Cu2InGaO4 (space group P-3m1), +2.4% biaxial strain in the (0001) plane by GGA-PBE -> energy relative to the unstrained structure 8.685 meV/atom, mean in-plane stress (negative in compression) 4.461 GPa
Mn$_{3}$Ge (space group #223), ε = +2% along [001], all other strain components zero by SevenNet-l3i5 (machine-learned potential) -> energy relative to the unstrained structure 3.705 meV/atom, tension-positive uniaxial stress 4.785 GPa
ordered Ba$_{0.5}$Sr$_{0.5}$Ga$_{2}$Te$_{4}$ (space group #5), +1.5% [001] uniaxial strain by GGA-PBEsol -> energy relative to the unstrained structure 0.831 meV/atom, tension-positive uniaxial stress 0.595 GPa
Ga$_{2}$InP$_{3}$ (space group #156), -2.25% (0001) biaxial strain by PET-OMAD-S (machine-learned potential) -> energy relative to the unstrained structure 10.95 meV/atom, mean in-plane stress (negative in compression) -3.686 GPa
Zn$_{3}$S$_{2}$Te (space group #119), -4.5% (001) biaxial strain by r²SCAN -> energy relative to the unstrained structure 26.75 meV/atom, mean in-plane stress (negative in compression) -4.484 GPa
SiCO$_{4}$ (space group #4), +2.4% (010) biaxial strain by PET-MAD-S 1.6 (machine-learned potential) -> energy relative to the unstrained structure 6.483 meV/atom, mean in-plane stress (negative in compression) 3.952 GPa
ordered Sn$_{0.25}$Ge$_{0.75}$ (space group #164), +4.5% (0001) biaxial strain by PET-OMAD-S (machine-learned potential) -> energy relative to the unstrained structure 33.06 meV/atom, mean in-plane stress (negative in compression) 4.290 GPa
γ-silicon nitride (space group #227), (001) in-plane biaxial strain of +1.5%, no out-of-plane cell relaxation by r2SCAN+D3(BJ) -> energy relative to the unstrained structure 8.436 meV/atom, mean in-plane stress (negative in compression) 10.87 GPa
tetragonal germanium dioxide, +2% [100] uniaxial strain by LDA -> energy relative to the unstrained structure 2.021 meV/atom, tension-positive uniaxial stress 3.761 GPa
Zr2CN (space group P4/mmm), +0.75% uniaxial strain along [100] by LDA (remark: doubtful: it includes the strain energy of another functional's geometry) -> energy relative to the unstrained structure 2.239 meV/atom
Ni6BSi2 (space group P-62m), +0.8% uniaxial strain along [0001] by PET-MAD-S 1.6 (machine-learned potential) -> energy relative to the unstrained structure 0.130 meV/atom, tension-positive uniaxial stress 0.495 GPa
Pb$_{3}$ZrTi$_{2}$O$_{9}$ (space group #25), -2% (100) biaxial strain by PET-MAD-S 1.6 (machine-learned potential) -> energy relative to the unstrained structure 6.470 meV/atom, mean in-plane stress (negative in compression) -4.075 GPa
Hf5N5O2 (space group C2/m), -1.6% biaxial strain in the (001) plane by PET-OMat-S (machine-learned potential) -> energy relative to the unstrained structure 10.09 meV/atom, mean in-plane stress (negative in compression) -8.718 GPa
sodium yttrium fluoride (NaYF$_{4}$) (space group #166), +1.5% [0001] uniaxial strain by PET-MAD-S 1.6 (machine-learned potential) -> energy relative to the unstrained structure 0.622 meV/atom, tension-positive uniaxial stress 0.956 GPa
RbLaS2 (space group R-3m, rhombohedral), +1.6% uniaxial deformation along [0001] by MACE-MPA-0+D3(BJ) (machine-learned potential) -> energy relative to the unstrained structure 1.249 meV/atom, tension-positive uniaxial stress 0.837 GPa
beta′-AgZn (space group Pm-3m), -1.5% biaxial strain in the (001) plane by GGA-PBEsol (remark: doubtful) -> energy relative to the unstrained structure 2.034 meV/atom